CMo2 [Pbcn], solute Ge atoms, Δμ_i ≤ 0 and vacancy E_f ≥ 0 as the only bounds on the rich limits, no limits from other compounds / r²SCAN (remark: not checked against measurements) / equilibrium interstitial diffusion activation energy Q in the Mo-rich limit, measured from its lowest-energy site: 3.06 eV / equilibrium interstitial diffusion activation energy Q in the C-rich limit, measured from its lowest-energy site: 3.31 eV
TiB2 [P6/mmm], dissolved Ta, rich limits set by the pure elements or spontaneous vacancies, ignoring other compounds / optB86b-vdW on r²SCAN geometries (remark: not checked against measurements; may not be converged with the cell's size; this route is in doubt) / equilibrium interstitial diffusion activation energy Q in the Ti-rich limit, measured from its lowest-energy site: 14.00 eV / equilibrium interstitial diffusion activation energy Q in the B-rich limit, measured from its lowest-energy site: 17.29 eV
NTi2 [P42/mnm], solute Fe atoms, Δμ_i ≤ 0 and vacancy E_f ≥ 0 as the only bounds on the rich limits, no limits from other compounds / optB86b-vdW on r²SCAN geometries (remark: not checked against measurements) / equilibrium interstitial diffusion activation energy Q in the Ti-rich limit, measured from its lowest-energy site: 1.43 eV / equilibrium interstitial diffusion activation energy Q in the N-rich limit, measured from its lowest-energy site: 3.36 eV
NiSi [Pnma], dissolved Cr, rich limits set by the pure elements or spontaneous vacancies, ignoring other compounds / RPBE on r²SCAN geometries (remark: not checked against measurements) / equilibrium interstitial diffusion activation energy Q in the Ni-rich limit, measured from its lowest-energy site: 3.29 eV / equilibrium interstitial diffusion activation energy Q in the Si-rich limit, measured from its lowest-energy site: 3.96 eV
B2Zr [P6/mmm], solute Ge atoms, Δμ_i ≤ 0 and vacancy E_f ≥ 0 as the only bounds on the rich limits, no limits from other compounds / optB86b-vdW on r²SCAN geometries (remark: not checked against measurements; may not be converged with the cell's size; this route is in doubt) / equilibrium interstitial diffusion activation energy Q in the Zr-rich limit, measured from its lowest-energy site: 11.51 eV / equilibrium interstitial diffusion activation energy Q in the B-rich limit, measured from its lowest-energy site: 10.17 eV
MoN [Pnma], dissolved In, rich limits set by the pure elements or spontaneous vacancies, ignoring other compounds / r²SCAN (remark: not checked against measurements; the perfect host can distort, which makes this less sure; this route is in doubt) / equilibrium interstitial diffusion activation energy Q in the Mo-rich limit, measured from its lowest-energy site: 10.72 eV / equilibrium interstitial diffusion activation energy Q in the N-rich limit, measured from its lowest-energy site: 11.75 eV
CZr [Fm-3m], solute Au atoms, Δμ_i ≤ 0 and vacancy E_f ≥ 0 as the only bounds on the rich limits, no limits from other compounds / PBEsol on r²SCAN geometries (remark: not checked against measurements) / equilibrium interstitial diffusion activation energy Q in the Zr-rich limit, measured from its lowest-energy site: 7.12 eV / equilibrium interstitial diffusion activation energy Q in the C-rich limit, measured from its lowest-energy site: 6.15 eV
WN [Pm-3m], dissolved Cr, rich limits set by the pure elements or spontaneous vacancies, ignoring other compounds / PBEsol on r²SCAN geometries (remark: not checked against measurements) / equilibrium interstitial diffusion activation energy Q in the W-rich limit, measured from its lowest-energy site: 5.91 eV / equilibrium interstitial diffusion activation energy Q in the N-rich limit, measured from its lowest-energy site: 5.92 eV
NTa [P-6m2], solute Li atoms, Δμ_i ≤ 0 and vacancy E_f ≥ 0 as the only bounds on the rich limits, no limits from other compounds / RPBE on r²SCAN geometries (remark: not checked against measurements; a structure wasn't relaxed in its final electronic state) / equilibrium interstitial diffusion activation energy Q in the Ta-rich limit, measured from its lowest-energy site: 6.60 eV / equilibrium interstitial diffusion activation energy Q in the N-rich limit, measured from its lowest-energy site: 8.49 eV
NTa2 [P-31m], solute Pt atoms, Δμ_i ≤ 0 and vacancy E_f ≥ 0 as the only bounds on the rich limits, no limits from other compounds / r²SCAN (remark: not checked against measurements) / equilibrium interstitial diffusion activation energy Q in the Ta-rich limit, measured from its lowest-energy site: 5.04 eV / equilibrium interstitial diffusion activation energy Q in the N-rich limit, measured from its lowest-energy site: 6.58 eV
Si2Ti [Cmcm], solute Ru atoms, Δμ_i ≤ 0 and vacancy E_f ≥ 0 as the only bounds on the rich limits, no limits from other compounds / RPBE on r²SCAN geometries (remark: not checked against measurements) / equilibrium interstitial diffusion activation energy Q in the Ti-rich limit, measured from its lowest-energy site: 4.62 eV / equilibrium interstitial diffusion activation energy Q in the Si-rich limit, measured from its lowest-energy site: 3.93 eV
MoP [P-6m2], solute Re atoms, Δμ_i ≤ 0 and vacancy E_f ≥ 0 as the only bounds on the rich limits, no limits from other compounds / RPBE on r²SCAN geometries (remark: not checked against measurements) / equilibrium interstitial diffusion activation energy Q in the Mo-rich limit, measured from its lowest-energy site: 6.97 eV / equilibrium interstitial diffusion activation energy Q in the P-rich limit, measured from its lowest-energy site: 8.22 eV
Ti [P63/mmc], solute Ni atoms / r²SCAN (remark: this method missed its lab check) / equilibrium interstitial diffusion activation energy Q, measured from its lowest-energy site: 1.22 eV
CW [P-6m2], solute Ir atoms, Δμ_i ≤ 0 and vacancy E_f ≥ 0 as the only bounds on the rich limits, no limits from other compounds / r²SCAN (remark: not checked against measurements) / equilibrium interstitial diffusion activation energy Q in the W-rich limit, measured from its lowest-energy site: 10.65 eV / equilibrium interstitial diffusion activation energy Q in the C-rich limit, measured from its lowest-energy site: 11.11 eV
VN [P-6m2], dissolved Cr, rich limits set by the pure elements or spontaneous vacancies, ignoring other compounds / PBEsol on r²SCAN geometries (remark: not checked against measurements) / equilibrium interstitial diffusion activation energy Q in the V-rich limit, measured from its lowest-energy site: 8.95 eV / equilibrium interstitial diffusion activation energy Q in the N-rich limit, measured from its lowest-energy site: 11.70 eV
N3Nb4 [I4/mmm], solute V atoms, Δμ_i ≤ 0 and vacancy E_f ≥ 0 as the only bounds on the rich limits, no limits from other compounds / RPBE on r²SCAN geometries (remark: not checked against measurements) / equilibrium interstitial diffusion activation energy Q in the Nb-rich limit, measured from its lowest-energy site: 7.28 eV / equilibrium interstitial diffusion activation energy Q in the N-rich limit, measured from its lowest-energy site: 8.65 eV
NNb [P-6m2], solute Li atoms, Δμ_i ≤ 0 and vacancy E_f ≥ 0 as the only bounds on the rich limits, no limits from other compounds / optB86b-vdW on r²SCAN geometries (remark: not checked against measurements) / equilibrium interstitial diffusion activation energy Q in the Nb-rich limit, measured from its lowest-energy site: 5.23 eV / equilibrium interstitial diffusion activation energy Q in the N-rich limit, measured from its lowest-energy site: 7.90 eV